DFT results

DFT (r2SCAN) run on Y₅AuSe₄ (#87), La substitutional on Y (next to 2 Au and 4 Se), 1 in 20 finished: DOS within ~0.4 eV of EF = 0.433 states/eV per atom
optB88-vdW run on Sc₄PdGa₃ (110) (#123), 11.7 Å film (remark: doubtful: it includes the strain energy of another functional's geometry) finished: γ_surf = 1.34 J m⁻²
optB88-vdW run on Mg₂PdSn₂, (101)-oriented slab, about 9 Å thick (on the ordered crystal's own axes), with Zn for the outermost Mg finished: DOS within ~0.2 eV of EF = 0.245 states/eV per atom
rev-vdW-DF2 run on HfTi2NbN4 (P4mm), Sn substituting for Ti (site 1 of 2), 1 in 8 finished: DOS within ~0.4 eV of EF = 0.398 states/eV per atom
DFT (r2SCAN) run on Ca4Ag2CN (Amm2) finished: mean bond length at the C site for 6-fold coordination = 2.539 angstrom
DFT-PBEsol run on Zn₂Sn₂GeO₈ (#12) finished: cell length a = 11.12 angstrom, length of lattice vector b = 3.129 angstrom, c = 10.42 angstrom, ρ = 5.562 g cm⁻³, mean distance to the closest neighbouring atom = 1.946 angstrom, conventional-cell β = 110.5 degrees
DFT-PBEsol run on La₂ScTaO₇ (#74), Cd substitutional on Sc, 1 in 4 finished: substitutional energy = 7.99 eV
hybrid DFT (HSE06) run on CoNi₂AgAl₄ (#123), neutral Ag monovacancy, 32-atom cell, from the pure elements (remark: doubtful: it includes the strain energy of another functional's geometry) finished: E_form = -0.16 eV
hybrid DFT (HSE06) run on Y₂RuCo (#225) finished: DOS within ~0.2 eV of EF = 0.388 states/eV per atom, mean Fermi velocity ⟨vF⟩ = 8.123 10⁵ m/s
DFT (r2SCAN) run on Sr₂Zn₂Sb₂O (#194), neutral O monovacancy, 42-atom cell, from the pure elements finished: E_form = 4.08 eV
r2SCAN+rVV10 run on PtPd₄Ni₄ (#139), neutral Ni monovacancy, 27-atom cell, from the pure elements finished: E_form = 1.31 eV
hybrid DFT (HSE06) run on Ag2HgGeSe4 (I-42m) finished: computed Eg = 0.51 eV
r2SCAN+SOC run on rock-salt HfN (#225), Zr substitutional on Hf, 1 in 27 finished: DOS within ~0.4 eV of EF = 0.279 states/eV per atom
DFT (r2SCAN) run on ZrTiSn (#129) finished: DOS within ~0.4 eV of EF = 0.881 states/eV per atom
LAK run on cubic Laves phase YbFe₂ (#227) (remark: 4f moments left out) finished: DOS within ~0.4 eV of EF = 1.184 states/eV per atom, spin polarization near EF = -77.47 %, maximum atom-resolved spin moment = 2.720 μB
DFT (r2SCAN) run on HfTa₄Nb₂C₇ (#12), neutral C monovacancy (next to 2 Nb and 4 Ta), 28-atom cell, from the pure elements finished: E_form = 0.72 eV
hybrid DFT (HSE06) run on K₂YScTe₄ (#10), I substitutional on Te (next to 3 K, 1 Sc and 2 Y), 1 in 16 finished: computed maximum gap around the Fermi energy = 1.814 eV, computed electronic gap between occupied and empty levels = 0.000 eV
HSE03 run on Al8N4AsP3 (Cm) finished: computed Eg = 0.57 eV
rev-vdW-DF2 run on Mg₃Au₄Zn (110) (#123), 11.5 Å film finished: computed Eg = 0.00 eV
HISS run on Mg2CdS2Se (Cmc21), (100) surface, 18.5 Å film finished: computed direct gap Eg,dir = 3.962 eV
DFT-PBEsol run on Hf₂Zr₇TiZn₁₀ (#107) finished: bulk modulus = 121 GPa
MACE-MPA-0 (machine-learned potential) run on Co₂Ni₃PtCu₈ (#5) finished: bulk modulus = 156 GPa
CHGNet 0.3.0 (machine-learned potential) run on HfVO₄ (#14) finished: VRH shear modulus G = 55.91 GPa, E_VRH = 153.1 GPa, Poisson's ratio (Hill) = 0.369, longitudinal wave velocity of the polycrystalline aggregate = 6.021 km/s, shear sound speed (polycrystalline) = 2.743 km/s, elastic-constant Debye temperature TD = 414.8 K
N12 run on PdNi₅ (112̄0) (#187), 7.6 Å film finished: work function = 4.27 eV